First-principles data

[harmonic transition-state theory on optB88-vdW//rev-vdW-DF2] reaction Ni(EtCp)2* → Ni(cyclo[C(CHCH3)CHCHCHCH])(EtCp)* + H* on Ni-terminated δ-Ni2Si(100) (axes b < a < c) precovered with 22.9 Ni per nm², periodic surface cell of 1.57 square nanometres (remark: the same calculation in rev-vdW-DF2 missed its lab check on clean surfaces' barriers; may be too fast, as any rise to the separated fragments isn't counted): log10 of the forward rate constant in s⁻¹ at 200 °C = 10.8, log10 of the forward rate constant in s⁻¹ at 300 °C = 11.2, log10 of the forward rate constant in s⁻¹ at 400 °C = 11.4, common logarithm of the reaction probability per molecule striking the surface from the gas at 300 °C = 0.0